Simulation summary

Calculations on a Ni-on-Li substitution in LiZnP in F-43m (1 in 16) with r2SCAN yield a substitution energy E<sub>sub</sub> of 2.30 eV.
With LDA, we obtain for a Pd-on-Au substitution in δ-AuSn in P6<sub>3</sub>/mmc (12.5% Pd) a unit-cell edge length a of 4.257 Å, a c of 5.523 Å, an average nearest-neighbor distance at the 8-coordinate dopant site of 2.750 Å and a ΔV/V (per-atom volumes) of -1.782 %.
Calculations on HfZrTi<sub>4</sub>N<sub>6</sub> in Pm with MACE-MPA-0 (machine-learned potential) yield a G<sub>VRH</sub> of 137.5 GPa, a Young's modulus (Voigt–Reuss–Hill average) of 348.9 GPa, a largest normal-mode wavenumber at the simulation cell's Brillouin-zone center of 610.6 cm-1, an energy of mixing ΔE<sub>mix</sub> (reference states: ZrTi<sub>2</sub>N<sub>3</sub> and HfTi<sub>2</sub>N<sub>3</sub>, both in space group P2/m) of -2.227 meV/atom, a ν<sub>H</sub> of 0.269 and a polycrystalline longitudinal sound velocity of 7.766 km s⁻¹.
Calculations on a two-dimensional crystal of GeTe in Ibam (1 layer) with LDA (remark: doubtful: it includes the strain energy of another functional's geometry) yield a formation energy from the elements of 0.14 eV per atom.
Calculations on ZnSb2 in Pa-3 with LDA yield a unit-cell edge length a of 6.550 Å, a D<sub>calc</sub> of 7.300 g/cm^3, a mean nearest-neighbour (NN) spacing of 2.713 Å and a closest atom–atom distance of 2.713 Å.
Calculations on the (0001) surface of lonsdaleite (C) (10.4 Å film, hydrogen-capped) with non-SCC DFTB+LJ (tight binding) yield a calculated band gap of 8.07 eV. When bulk C (diamond, Fd-3m) is measured, the band gap is 5.4 eV (0 K).
Calculations on BaTe3 in P-421m with PBEsol yield a formation energy from the elements of -0.90 eV per atom.
Calculations on NaAgCo<sub>2</sub>O<sub>4</sub> in P-1 with HSE06 yield a calculated band gap of 3.36 eV.
With PET-OMAD-S (machine-learned potential), we obtain for a neutral vacancy on the Mo sublattice (next to 4 Co and 4 Mo) in Mo<sub>2</sub>CoAl in F-43m (32-atom cell, from the pure elements) an E<sub>form</sub> of 1.90 eV.
With BLYP, we obtain for rock-salt HfN in Fm-3m a density of states within about 0.2 eV of the Fermi energy of 0.295 states/eV per atom and an average band velocity magnitude at E<sub>F</sub> of 11.23 10⁵ m/s.
Calculations on the (001) surface of YInN<sub>2</sub> in I4<sub>1</sub>/amd (9.3 Å film) with HSE06 (remark: doubtful: the step to a band edge, which was taken from another method's bands, may not hold here) yield an ionization energy of 4.16 eV.
Calculations on PdNiGeSi in Pmn2<sub>1</sub> with PET-OMat-S (machine-learned potential) yield a G<sub>VRH</sub> of 49.87 GPa and a Young's modulus (Voigt–Reuss–Hill average) of 133.3 GPa.
Calculations on ordered Mg<sub>0.25</sub>Zn<sub>0.25</sub>Cd<sub>0.5</sub>O in Cmc2<sub>1</sub> with AM05 yield a hole effective mass (harmonic mean over directions) of 0.509 m_0.
With PBEsol, we obtain for the (001) surface of tetragonal WSi<sub>2</sub> (11.7 Å film) a surface energy σ of 2.83 J/m².
With optB88-vdW, we obtain for the (11-20) surface of ordered Sn<sub>0.25</sub>Si<sub>0.25</sub>Ge<sub>0.5</sub> in R3m (4.1 Å film, hydrogen-capped) a calculated lowest direct bandgap of 2.115 eV.
With r2SCAN, we obtain for a sheet of Cr2SbBr2I in Pmm2 (1 layer) a magnetic moment of 1.12 Bohr magnetons per atom.
With r²SCAN+rVV10, we obtain for the (110) surface of zinc-blende AlN (4.6 Å film) a CBM depth below vacuum of 3.32 eV. Experiment gives AlN (P63mc) an electron affinity of 1.9 eV.
With MACE-MPA-0 (machine-learned potential), we obtain for GeSi<sub>2</sub> in C2/m a formation energy from the elements of 0.02 eV per atom.
Calculations on Ta2Br5Cl3 in Cm with optB86b-vdW (remark: doubtful: it includes the strain energy of another functional's geometry) yield a formation energy from the elements of -1.31 eV per atom.
With PBE, we obtain for the (110) surface of galena (PbS) in Fm-3m (6.4 Å film) a surface energy σ of 0.57 J/m².
Calculations on the (100) surface of SrCa<sub>2</sub>MgPb<sub>2</sub> in Pmn2<sub>1</sub> (5.1 Å film) with PBEsol yield an ionization energy of 1.71 eV.
Calculations on the (0001) surface of hcp Ag in P6<sub>3</sub>/mmc (12.0 Å film) with PBE yield a density of states within about 0.2 eV of the Fermi energy of 0.296 states/eV per atom.
Calculations on the (11-20) surface of ordered Cd<sub>0.5</sub>Hg<sub>0.5</sub>Te in P3m1 (9.2 Å film) with PBE+D3(BJ) yield a CBM depth below vacuum of 3.61 eV.
Calculations on the (11-20) surface of ordered GaP<sub>0.6</sub>As<sub>0.4</sub> in R3m (7.9 Å film) with PBE yield a mean nearest-neighbour (NN) spacing of 2.382 Å, a film thickness t from the outermost nuclear positions of 6.669 Å and a closest atom–atom distance of 2.346 Å.
Calculations on a Si-on-Sb substitution in a sheet of BiSbTe<sub>3</sub> (under +0.8% of biaxial strain in its plane, 14.3% Si) with WC yield a workfunction of 4.89 eV.
Calculations on a slab cut parallel to the (010) plane of TaW (about 12 Å thick ({110} on the underlying cubic axes), with Ti for the outermost Ta) with PBE yield a magnetic moment of 0.04 Bohr magnetons per atom.
Calculations on the (10-10) surface of LiMg<sub>2</sub> in P-3m1 (8.2 Å film) with PBE yield a workfunction of 2.97 eV.
With LDA, we obtain for zinc-blende GaAs in F-43m a calculated band gap of 0.29 eV. Experiment gives it a band gap of 1.43 eV (zincblende).
Calculations on a Sb-on-Si substitution in HfSiO<sub>4</sub> in I4<sub>1</sub>/amd (1 in 8) with PET-OMat-S (machine-learned potential) yield a substitution energy E<sub>sub</sub> of 7.13 eV.
Calculations on the (110) surface of α-WB in I4<sub>1</sub>/amd (5.5 Å film) with rev-vdW-DF2 yield a density of states within about 0.4 eV of the Fermi energy of 0.455 states/eV per atom.
Calculations on a two-dimensional crystal of ordered PtSe<sub>1.75</sub>Te<sub>0.25</sub> in Cm (1 layer) with optB88-vdW (remark: doubtful: it includes the strain energy of another functional's geometry) yield a formation energy from the elements of -0.26 eV per atom.
With r2SCAN, we obtain for an In-on-Si substitution in Li<sub>2</sub>Si in R-3m (1 in 8) a substitution energy E<sub>sub</sub> of 0.28 eV.